First-principles data

formula  symmetry  system  functional  remark  γ_surf [J m⁻²]
monoclinic Pb2HgS2I2 (010) surface  C2/m  11.1 Å film  r2SCAN+SOC  doubtful: it includes the strain energy of another functional's geometry  0.22
Nb4InC2Bi  P-6m2  (11-20) surface, 8.1 Å film  r2SCAN  -  1.86
rhombohedral Li2CaAg2P2 (10-11) surface  R-3m  3.6 Å film  HSE06  doubtful: it includes the strain energy of another functional's geometry  0.96
Sc2Cu2Sn  P4/mbm  (101) surface, 7.8 Å film  PET-MAD-S 1.6 (machine-learned potential)  -  1.53
monoclinic SrSbS2I (110) surface  P21/m  16.8 Å film  PET-OMat-S (machine-learned potential)  doubtful: the cells may differ in a second way, such as a distortion that only some of them made, so their differences needn't come from the stated change  0.11
orthorhombic PtTe5 (100) surface  Cmmm  8.2 Å film  r2SCAN  -  0.59
hexagonal SrPd2In (10-10) surface  P63/mmc  4.0 Å film  PBEsol  -  1.16
orthorhombic Hf2TiN (010) surface  Immm  8.1 Å film  vdW-DF2  doubtful: it includes the strain energy of another functional's geometry  1.72
monoclinic ordered Zr0.5Ti0.5Ge0.5Si1.5 (100) surface  C2  8.7 Å film  r2SCAN  -  1.51
orthorhombic MgZrRh (100) surface  Pnma  11.1 Å film  HSE06  doubtful: it includes the strain energy of another functional's geometry  1.77
tetragonal MgCN2 (110) surface  I-42d  12.6 Å film  vdW-DF2  doubtful: it includes the strain energy of another functional's geometry  0.60
MgPtNiAl  F-43m  (110) surface, 17.0 Å film  PBEsol  -  1.41
Ti4Ni2P3  Amm2  (010) surface, 21.4 Å film  r2SCAN  -  2.22
tetragonal Fe2PtPd (110) surface  P4/mmm  3.8 Å film  PET-OMat-S (machine-learned potential)  -  1.95
tetragonal La5GaSe4 (100) surface  I4/m  19.2 Å film  vdW-DF  doubtful: it includes the strain energy of another functional's geometry  0.90
monoclinic ordered Cs0.2K0.8H (110) surface  C2/m  11.5 Å film  HSEsol  doubtful: it includes the strain energy of another functional's geometry  0.30
Y6MnSn2  P-62m  (10-10) surface, 14.0 Å film  PBEsol  -  1.13
hexagonal CaCu2Si (10-10) surface  P63/mmc  7.0 Å film  r2SCAN  -  1.43
tetragonal HfRhPtIn (100) surface  I-4m2  4.2 Å film  r2SCAN  -  1.63
YMn2B2  I4/mmm  (100) surface, 3.4 Å film  LDA  doubtful: it includes the strain energy of another functional's geometry  2.98
half-Heusler TiRhSb (110) surface  -  8.6 Å film  r2SCAN+D3(BJ)-ATM  -  1.89
CaMnSb2  P4/nmm  (100) surface, 4.3 Å film  HISS  not the ground state; doubtful: it includes the strain energy of another functional's geometry  0.47
tetragonal Ta5Mo4 (100) surface  I4/mmm  14.5 Å film  r2SCAN  -  3.60
orthorhombic ordered Mg0.4Cd0.6Se0.4Te0.6 (100) surface  Imm2  8.9 Å film  HISS  doubtful: it includes the strain energy of another functional's geometry  0.32